First-principles data

formula	symmetry	case	theory	remark	result
Rh2Pt	I4/mmm	(100) surface, 4.1 Å film	r2SCAN+SOC	-	D(E) averaged from about 0.2 eV below to about 0.2 eV above EF 1.770 states/eV per atom
In3AlAs4	Amm2	substitutional Mg impurity at the In site (Mg_{In}) (site 1 of 2), on 1 of 12 sublattice sites	r2SCAN	-	energy of substitution 0.14 eV
Pb6SnS7	R-3	-	HSE06	-	lattice parameter along the a axis 11.13 Å; lattice parameter c 10.30 Å
Pb3S2Se	Immm	(100) surface, 8.4 Å film	optPBE-vdW	doubtful: it includes the strain energy of another functional's geometry	surface energy per unit area 0.41 J m⁻²
Hf3VC4	Pm-3m	Zr substituting for Hf, 1 in 12	r2SCAN	-	energy of substitution 0.25 eV
VTaCSe2	-	sheet	GAM	doubtful	electron work function 4.57 eV
Ru2Co	P-3m1	(0001) surface, 12.6 Å film	PBEsol+DMFT	-	calculated energy gap 0.00 eV
NiAgCu2	R3m	(11-20) surface, 7.9 Å film	r2SCAN+rVV10	-	D(E) averaged from about 0.2 eV below to about 0.2 eV above EF 0.489 states/eV per atom; spin polarisation in the vicinity of the Fermi level -26.39 %; maximum atom-resolved spin moment 0.760 μB